DFT results

Q: What does LAK give for interstitial hydrogen in an a-HfO₂ stack contacted on both sides by TiN(001) electrodes, with an O excess of 5.2 nm⁻² (2.4 Å from the outermost electrode layer at interface 1, areal density 8.6×10¹³ cm⁻²) (remark: one site in one model)?
A: The number of Bader electrons that the electrode gains from the defect is 0.32 and the Bader charge of the H atom is 0.58 e.